Calculations on the band of the symmetric Si-C stretch of CH3 bonded to Si (mixed with the symmetric Si-O stretch of O bonded to two Si; motion of the slab's own bonds; one mode per cell) at the reacting site after the step O-H* + SiMe3(OEt) → O-SiMe3* + EtOH on a-SiO2 terminated by OH at an areal density of 4.1 nm⁻² (lateral cell size 1.5 nm²) with r2SCAN+rVV10 (remark: not checked against measurements; one small patch, and a learned potential made the glass; the product may have lower forms; less sure, as it couples to atoms that were held) yield an infrared band strength per cell for out-of-plane polarisation of 7.6 km/mol.